| crystal | method | remark | result |
|---|---|---|---|
| amorphous Ni64La26W10 | r2SCAN | a learned potential made the glass | density (d) 8.865 g/cm³; average coordination number Z 11.1; mean bond length 2.835 Å; energy of formation -0.0763 eV/atom |
| amorphous Si54.5Al40.5Ti5 oxide | HSE06 | a learned potential made the glass | calculated band gap including tail states 4.33 eV |
| silicon potassium sodium oxide glass (K/(Si+K+Na) = 0.28, Na/(Si+K+Na) = 0.22) | r2SCAN | a learned potential made the glass | static relative permittivity εr 5.89 |
| SiAlYON glass (30.2 at.% Si, 5 at.% Al, 3.1 at.% Y, 40.1 at.% O and 21.6 at.% N) | r2SCAN with HSE06's shift | a learned potential made the glass | calculated Tauc-plot optical bandgap 5.08 eV; refractive index (633 nm) 1.720 |
| SiCaMgAlON glass (32.3 at.% Si, 6.1 at.% Ca, 3.1 at.% Mg, 2.2 at.% Al, 14.6 at.% O and 41.7 at.% N) | r2SCAN+rVV10 | a learned potential made the glass | density (d) 2.998 g/cm³; E 191 GPa; cation coordination number (mean) 4.40; mean bond length 1.915 Å; energy of formation -1.65 eV/atom |
| Ge–Sb–Se–S glass (10 at.% Ge, 57 at.% Sb, 28 at.% Se and 5 at.% S) | r2SCAN with HSE06's shift | a learned potential made the glass | refractive index (1550 nm) 4.859 |
| B₀.₀₅₃C₀.₉₄₇:H glass (6 at.% H, mass density 2.377 g cm⁻³) | r2SCAN+rVV10 | a learned potential made the glass | E 323 GPa; average coordination number Z 3.22; mean bond length 1.475 Å; energy of formation 0.532 eV/atom; pressure P -0.38 GPa |
| Si₀.₀₅₆C₀.₈₇₈N₀.₀₆₇:H glass (10 at.% H, mass density 2.751 g cm⁻³) | r2SCAN+rVV10 | a learned potential made the glass | E 398 GPa; average coordination number Z 3.41; mean bond length 1.526 Å; energy of formation 0.415 eV/atom; pressure P 9.7 GPa |
| SiON glass (38.8 at.% Si, 28.1 at.% O and 33 at.% N) | r2SCAN with HSE06's shift | a learned potential made the glass | calculated Tauc-plot optical bandgap 4.85 eV; refractive index (633 nm) 1.818 |
| zinc germanium tungsten tin oxide glass (Ge/(Zn+Ge+W+Sn) = 0.21, W/(Zn+Ge+W+Sn) = 0.14, Sn/(Zn+Ge+W+Sn) = 0.06) | r2SCAN+rVV10 | a learned potential made the glass | density (d) 5.637 g/cm³; E 74.6 GPa; cation coordination number (mean) 4.55; mean bond length 1.929 Å; energy of formation -1.79 eV/atom |
| amorphous Y36Si28Al22Ta14 oxide | HSE06 | a learned potential made the glass | calculated band gap including tail states 5.46 eV |
| LaSiAlON glass (16.3 at.% La, 13.9 at.% Si, 9.5 at.% Al, 48.3 at.% O and 12.1 at.% N) | a learned potential | - | mass per unit volume 4.496 g/cm³; number density 70.40 atoms/nm³; mean coordination number (CN) of cations 5.32 |
| SiBMgAlON glass (19.9 at.% Si, 8.8 at.% B, 7.2 at.% Mg, 4 at.% Al, 48.1 at.% O and 12 at.% N) | r2SCAN+rVV10 | a learned potential made the glass | mean bond length 1.718 Å; energy of formation -2.48 eV/atom |
| amorphous Zn63W20Si17 oxide | r2SCAN with HSE06's shift | a learned potential made the glass | calculated Tauc-plot optical bandgap 4.12 eV; refractive index (633 nm) 1.871 |
| zinc silicon indium oxide glass (Si/(Zn+Si+In) = 0.3, In/(Zn+Si+In) = 0.06) | r2SCAN | a learned potential made the glass | static relative permittivity εr 9.27 |
| amorphous P5Se55S40 | r2SCAN+rVV10 | a learned potential made the glass | density (d) 3.212 g/cm³; E 9.64 GPa; average coordination number Z 2.05; mean bond length 2.228 Å; energy of formation 0.0821 eV/atom |
| amorphous As30Ge20Sn15Te35 | r2SCAN with HSE06's shift | a learned potential made the glass; this method failed a lab check: Tauc gap, between like materials | calculated Tauc-plot optical bandgap 0.435 eV |
| non-crystalline Co–B–C (76 at.% Co, 17 at.% B and 7 at.% C) | r2SCAN | a learned potential made the glass | density (d) 8.270 g/cm³; average coordination number Z 11.8; mean bond length 2.378 Å; energy of formation 0.113 eV/atom |
| Ge–Te glass (35 at.% Ge and 65 at.% Te) | a learned potential | - | mass per unit volume 5.313 g/cm³; number density 29.53 atoms/nm³; MCN 2.821 |
| Sb–Te–S glass (60 at.% Sb, 17 at.% Te and 23 at.% S) | r2SCAN+rVV10 | a learned potential made the glass | density (d) 5.414 g/cm³; E 24.4 GPa; average coordination number Z 2.72; mean bond length 2.767 Å; energy of formation -0.0173 eV/atom |
| Ge–Sb–Se–S glass (11.5 at.% Ge, 24 at.% Sb, 23.2 at.% Se and 41.3 at.% S) | a learned potential | - | mass per unit volume 3.955 g/cm³; number density 34.44 atoms/nm³ |
| silicon boron barium oxide glass (B/(Si+B+Ba) = 0.3, Ba/(Si+B+Ba) = 0.12) | r2SCAN | a learned potential made the glass | static relative permittivity εr 5.56 |
| SiON glass (35 at.% Si, 55.3 at.% O and 9.8 at.% N) | r2SCAN | a learned potential made the glass | static relative permittivity εr 4.49 |
| amorphous Ca68Ti20Mg12 | r2SCAN | a learned potential made the glass | density (d) 1.844 g/cm³; average coordination number Z 12.2; mean bond length 3.660 Å; energy of formation 0.153 eV/atom |
| amorphous As24Si11.5Se36.8S27.7 | HSE06 | a learned potential made the glass | calculated bandgap without tail states 2.59 eV |
| Ge–Sb–Se glass (8 at.% Ge, 30 at.% Sb and 62 at.% Se) | r2SCAN with HSE06's shift | a learned potential made the glass | refractive index (1550 nm) 2.978 |
| non-crystalline Fe–Ta–B (66 at.% Fe, 6 at.% Ta and 28 at.% B) | r2SCAN | a learned potential made the glass | density (d) 8.184 g/cm³; average coordination number Z 12.1; mean bond length 2.446 Å; energy of formation -0.0369 eV/atom |
| Sb–Te–S glass (41 at.% Sb, 19 at.% Te and 40 at.% S) | r2SCAN+rVV10 | a learned potential made the glass | density (d) 4.790 g/cm³; E 20.2 GPa; average coordination number Z 2.54; mean bond length 2.638 Å; energy of formation -0.136 eV/atom |
| amorphous Ge23Ag21S30Te26 | r2SCAN | a learned potential made the glass | static relative permittivity εr 16.7 |
| zirconium titanium oxide glass (Zr₀.₅₄Ti₀.₄₆O₂) | r2SCAN with HSE06's shift | a learned potential made the glass | calculated Tauc-plot optical bandgap 4.18 eV; refractive index (633 nm) 2.303 |
| Si–C–O–H glass (11 at.% Si, 33 at.% C, 6 at.% O and 50 at.% H, mass density 2.115 g cm⁻³) | r2SCAN | a learned potential made the glass | static relative permittivity εr 5.41 |
| amorphous Si74B19Al7 oxynitride with 5% N | r2SCAN+rVV10 | a learned potential made the glass | density (d) 2.189 g/cm³; E 63.0 GPa; cation coordination number (mean) 3.81; mean bond length 1.600 Å; energy of formation -2.79 eV/atom |